{"compound": "AgAl3", "space_group": "C2/m", "system": "started as P-1", "method": "PBE", "minimum pair distance r_min around Ag sites [Å]": 2.856}